| crystal | space group | case | theory | remark | result |
|---|---|---|---|---|---|
| monoclinic HfO₂ | - | magnesium atom occupying a hafnium lattice site (Mg_Hf), total magnetic moment 0 μB for q = 0 and 1 μB for q = -1 | r2SCAN meta-GGA | one charge is never the lowest (negative U); one vibration describes it poorly; such barriers missed their lab check, and real ones can be far lower | classical barrier for electron capture at charge state 0 (configuration-coordinate diagram) 0.00 eV |
| NH₃* → NH₂* + H* on Ru(0001) | - | - | harmonic transition-state theory on RPBE//rev-vdW-DF2 | - | decadic logarithm of the forward rate coefficient in s⁻¹ at 200 °C -0.6; decadic logarithm of the forward rate coefficient in s⁻¹ at 300 °C 1.7; decadic logarithm of the forward rate coefficient in s⁻¹ at 400 °C 3.2; log10(k_rev/s⁻¹) at 300 °C, per site at unit coverages 1.4; log10 of the reactive sticking coefficient at 300 °C -8.8 |
| amorphous SiO₂ surface with an OH density of 4.1 nm⁻² | - | reaction [C2H3O2]* + Ru(acac)2(CO)2 → [C2H3O2]Ru(acac)2(CO)* + CO (Ru(acac)2(CO)2 = bis(acetylacetonato)dicarbonylruthenium) at a full inhibitor layer of acetic acid (bound by AcOH + OH* → C2H3O2* + H2O; 3.4 per nm²), less one molecule per cell,, 1.45 nm² periodic slab, gas held at 10 Pa | transition-state theory on optB88-vdW//r2SCAN+rVV10 | not checked against measurements; an unconfirmed saddle; one patch of a glass that a learned potential made; the separated products may be too high; the slab has a lower form; with estimated vibrations | log₁₀ of the net reaction rate per surface site (s⁻¹) at 150 °C, side reactions ignored -19.5; log₁₀ of the net reaction rate per surface site (s⁻¹) at 250 °C, side reactions ignored -16.4; log₁₀ of the net reaction rate per surface site (s⁻¹) at 350 °C, side reactions ignored -14.3 |
| gas-phase DI channel e⁻ + MnI₃ → 2e⁻ + MnI₂⁺ + I | - | - | CCSD(T)//ωB97X-D3(BJ) | not checked against measurements; includes a large, rough spin-orbit shift | 0 K thermochemical limit for the reaction 10.24 eV |
| O vacancy in an Mo(110)/monoclinic HfO₂(010)/Mo(110) stack with 5.6 more O per nm² | - | interface #2, 6.9 Å from the electrode's outermost atomic layer, in the monoclinic phase of HfO₂, CN = 4 (Hf), 9.4×10¹³/cm² | r2SCAN meta-GGA | one site in one model; not checked against measurements | E_form (EF = electrode Fermi level, μ referenced to molecular O₂) 6.75 eV; ΔE(O at this site → O interstitial inside the metal electrode), negative if downhill 5.90 eV; energy change on moving this site's O atom to the closer interface (negative if energetically favorable) 2.77 eV |
| clean beta-phase Mo₂N(001) substrate after AlCl₃ adsorption | - | adsorbed as the whole molecule, 0.69 per square nanometre | r2SCAN+rVV10 | the surface is metastable, as it has a lower form | deformation energy of the surface 0.40 eV; adsorbate deformation energy 1.86 eV; interaction energy of the deformed adsorbate and surface -5.58 eV; non-local van der Waals contribution to the adsorption energy -0.55 eV; ΔZPE_ads 0.02 eV; highest harmonic wavenumber of the adsorbate 467 cm^-1 |
| elementary step *Al(Me-amd)I2 → *Al(Me-amd)I + *I on Al₃Sc(111) (Al/Sc-terminated) | - | Me-amd: N,N'-dimethylacetamidinate | r2SCAN+rVV10//rev-vdW-DF2 | the same calculation in rev-vdW-DF2 missed its lab check | transition-state energy referenced to the vapor-phase reactant -1.94 eV |
| Si(100) 2×1 with both atoms of every dimer bearing one I | - | etch step (*Si)2(*SiI)SiI + I2(g) → (*Si)2SiI2 + *SiI2 (I2 breaking the Si-Si dimer bond), lateral cell area of 1.18 nm² | rev-vdW-DF2//r2SCAN+rVV10 | r2SCAN+rVV10 missed its lab check on barriers; a ligand bridges two atoms, which the equation doesn't show; a lower path may exist; includes the strain of a crowded layer; other bonds change too | reverse reaction barrier 0.57 eV |
| ScPdGa | Pnma | r2SCAN structure, axes b < a < c | HSE06 hybrid DFT | - | a-axis ρ₀λ figure of merit in the constant-mean-free-path approximation 9.67 ×10⁻¹⁶ Ω m²; resistivity–mean free path product for transport along b, constant-λ approximation 14.2 ×10⁻¹⁶ Ω m²; ρλ along the c axis at constant λ 20.2 ×10⁻¹⁶ Ω m²; constant-mean-free-path ρλ (harmonic mean over the three principal axes) 13.4 ×10⁻¹⁶ Ω m² |
| amorphous phase of In-Ga-Zn-O with 1:3:6 cation stoichiometry | - | O atom (neighbours Zn at 1.92 Å (which has 4 O), Zn at 1.94 Å (5 O), In at 2.08 Å (5 O)), defect-free, melt-quenched sample 2, broadened by 1 eV, energy scale aligned to the experimental peak of ZnO | r2SCAN with half a core hole | such values missed their lab check; a learned potential made the glass | O K-edge absorption onset at a cross section of 0.25 Mb 531.22 eV; center of gravity of the O K-edge absorption from 528 to 548 eV 538.38 eV; O K-edge absorption peak energy (single peak) 536.4 eV |
| HfCl4 adsorbed on bare amorphous InGaZnO4 | - | coverage 0.86 per nm², intact | HSE06-D3//r2SCAN+rVV10 | not checked against measurements; one small patch, and a learned potential made the glass | adsorption energy E_ads (negative = exothermic) -3.87 eV |
| the gas-phase dissociative electron attachment e⁻ + BiBr2 → BiBr⁻ + Br | - | - | ωB97M-V//ωB97X-D3(BJ) | not checked against measurements | 0 K thermochemical limit for the reaction 0.40 eV |